First-principles data

4H-SiC(0001), with one H on each top Si atom, after adsorbing 6.1 H per nm², 0.98 nm² supercell by r²SCAN+rVV10 (remark: a rebuilt layer, which a real surface needn't reach; on the hexagonally stacked one of this polytype's two terraces) -> initial mean Bader charge of surface C later bonded to 1 added H -2.89 e, post-modification mean Bader charge of surface C bound to 1 added H -2.20 e, average initial length of the C–Si back bonds left unbroken by the modification, for surface C atoms that bond to 1 added H 1.883 Å, post-modification average C–Si back-bond distance (unbroken bonds) at surface C sites with 1 added H 1.869 Å
SiCl$_4$ on F-functionalized α-cristobalite SiO$_2$(101) (4.9 F per nm²), molecularly adsorbed at 0.61 per nm² by r²SCAN+rVV10 -> surface distortion energy 0.00 eV, ΔE$_{def}$ of the adsorbate 0.00 eV, interaction energy between the distorted adsorbate and distorted surface -0.37 eV, non-local van der Waals contribution to the adsorption energy -0.25 eV, ΔZPE of adsorption 0.01 eV, maximum adsorbate vibrational wavenumber (harmonic approximation) 617 cm-1
periclase (MgO), P on the O site, charge state -1 by DFT (PBEsol) -> separation between the phosphorus atom and each of its 6 nearest magnesium atoms 2.25 Å, stretching force constant between phosphorus and each of its 6 nearest magnesium atoms 10.4 eV/Å²
reaction RhI(CO)$_2$(g) → RhI(CO)(g) + CO(g) by r²SCAN-D4//ωB97X-D3(BJ) (remark: not checked against measurements; a ground state's spin is unsure) -> BDE at 0 K 2.29 eV